First-principles data

According to r²SCAN, an excess Bi atom in non-crystalline Ru70Ta30 (inserted into the largest voids, then relaxed, average over sites) (remark: a learned potential made the glass) has a Bader charge of Bi (at the easiest hop's saddle) of 0.03 e, a Bader volume of Bi (at the easiest hop's saddle) of 20.1 Å³, a magnetic moment of Bi (at the easiest hop's saddle) of 0 μB and a distance from Bi to its nearest atom (at the easiest hop's saddle) of 2.61 Å.